DFT results

Within r²SCAN+U, Ni15Y15PbTlO56 in C2/m is found to have a net moment of 0.0 μB/atom.

PdZrTe in P4/nmm was studied in GGA-PBEsol, where its net moment equals 0.0 μB/atom.

NbSc2MgN4 in Cmmm was studied in r²SCAN, where its net moment equals 0.0 μB/atom.

Ti20S21 in Pmm2 was studied in r²SCAN+rVV10, where its net moment equals 0.0 μB/atom.

Within r²SCAN+rVV10, Ga2Te3 in C2221 is found to have a net moment of 0.0 μB/atom.

PdCs8I6 in Pm-3m was studied in r²SCAN+rVV10, where its net moment equals 0.0 μB/atom.

Within r²SCAN, CuNi3As8O16 in C222 is found to have a net moment of 0.0 μB/atom.

Within r²SCAN, BP in P42/mnm is found to have a net moment of 0.0 μB/atom.

MgBiTeI3 in P3m1 was studied in r²SCAN+rVV10, where its net moment equals 0.0 μB/atom.

ReK3O5 in P3121 was studied in HSE, where its net moment equals 0.0 μB/atom.

Within r²SCAN, NiCo2Si6 in P-3m1 is found to have a net moment of 0.0 μB/atom.

Within r²SCAN, HfH2S in Pmmn is found to have a net moment of 0.0 μB/atom.